PW91 run on Sc₄AlInN₆ (scandium aluminum indium nitride) (C2/m) finished: hole effective mass (harmonic mean over directions) = 0.481 m0
PBE+D3 run on Bi1 Sb1 Te3 (C2/m), sheet, number of layers: 1 finished: hole effective mass (harmonic mean over directions) = 0.726 m0
PBE run on AgCuBr2 (R3m) finished: hole effective mass (harmonic mean over directions) = 0.515 m0, VRH shear modulus G = 4.79 GPa, Young's modulus E in the Hill approximation = 13.71 GPa, second-order elastic constant C11 = 38.71 GPa, second-order elastic constant C12 = 27.00 GPa
PBE run on ZrSnGeSiO8 (P-1) finished: hole effective mass (harmonic mean over directions) = 1.811 m0
RPBE run on Mg₂CdZn₃O₆ (magnesium cadmium zinc oxide) (R3) (remark: doubtful) finished: hole effective mass (harmonic mean over directions) = 0.689 m0
PBE+D3(BJ) run on ordered W₀.₇₅Mo₀.₂₅S₁.₅Se₀.₅ (Cm), sheet, number of layers: 1 finished: hole effective mass (harmonic mean over directions) = 0.482 m0
rev-vdW-DF2 run on MoSSe (Cm), sheet, 1 layer finished: hole effective mass (harmonic mean over directions) = 0.636 m0
revPBE+D3(BJ) run on AgBiO₂ (silver bismuth oxide) (R3̄m) (remark: doubtful) finished: hole effective mass (harmonic mean over directions) = 1.578 m0
optB88-vdW run on Ba₂BiNbO₆ (barium bismuth niobium oxide) (I4/m) finished: hole effective mass (harmonic mean over directions) = 0.416 m0
PBE run on C1 Li2 O3 (C2/m) (remark: doubtful) finished: hole effective mass (harmonic mean over directions) = 2.590 m0
r2SCAN run on SnSi₅ (tin silicide) (Imm2) finished: hole effective mass (harmonic mean over directions) = 0.196 m0
optB88-vdW run on WMoTe2Se2 (Pm) finished: hole effective mass (harmonic mean over directions) = 1.394 m0
LDA+U run on TiSiCO6 (P2) (remark: doubtful) finished: hole effective mass (harmonic mean over directions) = 1.944 m0
mBJ run on Mo-W-Sn compound MoW₂Sn₆ (C222) (remark: doubtful: the gap is so narrow that the bands may be inverted) finished: hole effective mass (harmonic mean over directions) = 0.553 m0
vdW-DF run on Ge1 Lu1 O7 Sc1 Si1 (P1) (remark: doubtful) finished: hole effective mass (harmonic mean over directions) = 3.008 m0
PBE+D3(BJ) run on In2SeS (P3m1), sheet, 1 layer finished: hole effective mass (harmonic mean over directions) = 3.849 m0